Computed values

[r²SCAN] Ag₃Te(101̄1) (P6₃/mmc), film thickness 10.6 Å: work function = 4.6 eV
[r²SCAN+D3(BJ)] LaLiC₂O₆ (C2/c), point defect Cl_O (site 3 of 3), 1 out of 24: total magnetic moment per cell = 1 μ_B, max. atomic spin moment ms = 0.241 μ_B
[HSE06] Nb3N (Pnma), (100) surface, 13.7 Å film (remark: doubtful: it includes the strain energy of another functional's geometry): surface energy γ = 2.5 J m⁻²
[HSE06+D3(BJ)] Mo₂ZrSe₄Te₂ (Cm), two-dimensional crystal, 1-layer: calculated band gap = 0.4 eV
[HSEsol] CrMnO4 (Cmcm), In substituting for Cr, 1 in 6 (remark: not the ground state; doubtful: the cell's symmetry or starting geometry may have kept it from a lower structure): calculated maximum gap around the Fermi energy = 1.396 eV, calculated energy of the lowest unoccupied state relative to the highest occupied state = 1.396 eV
[r²SCAN+D4] barium triselenide(0 0 1) (Cmcm), film thickness 11.7 Å: surface energy γ = 0.3 J m⁻²
[r²SCAN] PdYCa₂Sr (P4/mmm), neutral point defect V_Ca (site 2 of 2), supercell of 30 atoms: electronic DOS in a window of about ±0.4 eV centered on the Fermi energy = 0.897 states/eV per atom
[GGA-PBEsol] InTi₄ (Immm): average volume per atom = 18 Å³/atom